First-principles data

NbSiC2 (space group Pmn21), neutral Nb vacancy, 32-atom cell / vdW-DF-C09 / density of states within about 0.4 eV of the Fermi energy 0.293 states/eV per atom
tetragonal CuRh (space group #141), neutral rhodium-on-copper antisite defect, 32-atom cell, Cu-rich / DFT (r2SCAN) / E$_{form}$ -0.2 eV
tetragonal MoTiNb$_{2}$C$_{4}$ (space group #119), (100) surface plane, 4.4 Å film / DFT (PBEsol) (remark: doubtful) / work function φ 3.6 eV
tetragonal Cd$_{4}$PbTe$_{5}$ (space group #87) / DFT (PBEsol) / formation energy -0.3 eV per atom
rhombohedral Sn$_{3}$Au$_{3}$In (space group #148), (0001) surface plane, 11.9 Å film / hybrid DFT (HSE06) / work function φ 4.4 eV
monoclinic ordered MgGeSb$_{1.5}$As$_{0.5}$ (space group #5) / hybrid DFT (HSE06) / avg. distance from As to its 4 NNs 2.544 Å / avg. distance from Sb to its 4 NNs 2.729 Å
orthorhombic Y$_{2}$S$_{2}$Se (space group #71) / DFT (LDA) / transverse elastic wave velocity in the polycrystal 2.585 km s⁻¹ / Debye temperature from elastic constants 291.1 K
tetragonal AlMn$_{2}$Cr (space group #123), neutral manganese vacancy, 32-atom cell, from the pure elements / SevenNet-l3i5 (machine-learned potential) / E$_{form}$ 1.9 eV